1. rhombohedral CaCu2Ga (R-3m): r²SCAN DOS(E_F) 0.38 per eV per atom
2. tetragonal Cu3IrLa2Sn4 (P-4m2): r²SCAN DOS(E_F) 0.47 per eV per atom
3. tetragonal CoSiZr4 (I422): r²SCAN DOS(E_F) 0.68 per eV per atom
4. monoclinic Fe2Ge2La2N (C2/m): r²SCAN DOS(E_F) 0.38 per eV per atom
5. LaAl3 (P63/mmc): r²SCAN DOS(E_F) 0.47 per eV per atom
6. orthorhombic GaTiV4 (Cmmm): r²SCAN DOS(E_F) 0.62 per eV per atom
7. CeMo2Si2C (P4/mmm): r²SCAN DOS(E_F) 0.48 per eV per atom
8. tetragonal Al8CoY2 (P4/mmm): r²SCAN DOS(E_F) 0.29 per eV per atom
9. orthorhombic Co6MoNb (Pmm2): r²SCAN DOS(E_F) 0.56 per eV per atom
10. cubic Al2CRhTa3 (Fd-3m): r²SCAN DOS(E_F) 0.31 per eV per atom
11. monoclinic Ca2CeP4Pa (P2/m): r²SCAN DOS(E_F) 0.39 per eV per atom
12. orthorhombic AgLa3O (Pnma): r2SCAN+rVV10 DOS(E_F) 0.67 per eV per atom
13. tetragonal Al2Pt3Zn (P4/mmm): r²SCAN DOS(E_F) 0.36 per eV per atom
14. CrNi9Ge2 (P4/mmm): r²SCAN DOS(E_F) 0.64 per eV per atom
15. orthorhombic AgMg2Y (Cmcm): r²SCAN DOS(E_F) 0.59 per eV per atom
16. monoclinic Bi2In3La (C2/c): r2SCAN+rVV10 DOS(E_F) 0.49 per eV per atom